Computed values

compound & symmetry & method & remark & formation enthalpy [eV atom⁻¹] \\
\hline
GaHgCl$_{4}$ & P$\bar{1}$, triclinic & r2SCAN+D3(BJ) & doubtful: it includes the strain energy of another functional's geometry & -1.18 \\
KAuSe & Cmcm & BEEF-vdW & - & -0.78 \\
YIn2Ga6 & P6/mmm & DFT (PBEsol) & - & -0.16 \\
PbGe$_{2}$SSe$_{2}$ & P3m1, trigonal & DFT (PBEsol) & - & -0.33 \\
BiZn$_{2}$SbO$_{6}$ & R$\bar{3}$, rhombohedral & DFT (PBEsol) & - & -1.44 \\
Sn$_{2}$Ag$_{2}$La & I4/mmm, tetragonal & RPA@r2SCAN & - & -0.45 \\
Ti$_{3}$Sb$_{4}$ & I4/mmm, tetragonal & PET-OMAD-S (machine-learned potential) & - & -0.42 \\
Ag$_{3}$SO$_{4}$F & P$\bar{4}$3m, cubic & DFT-LDA & - & -1.05 \\
Pd$_{6}$Zn$_{2}$B & Fm$\bar{3}$m, cubic & PET-MAD-S 1.6 (machine-learned potential) & - & -0.43 \\
InAg$_{4}$Sc$_{5}$ & P4/mmm, tetragonal & TPSS & doubtful: it includes the strain energy of another functional's geometry & -0.31 \\
PbTlSbBr$_{6}$ & P312, trigonal & PET-OMAD-S (machine-learned potential) & - & -0.86 \\
W5TaNi2 & P-4m2 & PET-OMat-S (machine-learned potential) & - & 0.10 \\
Ga$_{2}$PdLa & Cmcm, orthorhombic & BEEF-vdW & - & -0.76 \\
Ni$_{3}$Pt$_{4}$Pd & I4/mmm, tetragonal & r2SCAN+rVV10 & - & -0.11 \\
PdK$_{2}$F$_{3}$I & Amm2, orthorhombic & SevenNet-l3i5 (machine-learned potential) & - & -1.91 \\
Rb2Cd2AsBi & P4mm & DFT (PBEsol) & - & -0.34 \\